| Formula | Space group | Case | Method | Remark | Result | experimental value |
|---|---|---|---|---|---|---|
| orthorhombic ordered In0.4Ga0.6P0.4As0.6 | Imm2, no. 44 | (010) facet, film 6.1 angstroms in thickness | DFT-PBEsol | - | calculated band-gap energy 0.0 eV | - |
| InGaAs2 | Cm | (010) surface, 10.5 Å film | DFT (LDA) | - | calculated band-gap energy 0.6 eV | bulk Ga0.5In0.5As (alloy, F-43m): band gap 0.75 eV |
| ordered BiSbSe0.5S0.5Te2 | - | neutral vacancy on the Te sublattice (site 4 of 4) in a sheet, 20-site supercell | AM05 | doubtful | VBM depth below vacuum 5.3 eV | - |
| TiMo | Cmmm | (010) surface, 11.5 Å film | DFT (LDA) | - | electron work function 4.9 eV | - |
| orthorhombic FeSb2 | Pnnm, no. 58 | (001) facet, film 4.7 angstroms in thickness | DFT-PBEsol | doubtful | electron work function 4.4 eV | - |
| orthorhombic TiPtSi2 | Pmn2_1, no. 31 | (010) facet, film 16.4 angstroms in thickness | DFT-PBEsol | - | γ_surf 1.8 J m-2 | - |
| dhcp Co | - | (0001) facet, film 6.0 angstroms in thickness | WC | - | magnetic moment 1.6 μ_B/atom | - |
| monoclinic PtPdTe4 | C2/m, no. 12 | - | PET-MAD-S 1.6 (machine-learned potential) | - | lowest ω_opt(Γ) (< 0 if imaginary) 62.74 cm-1 | - |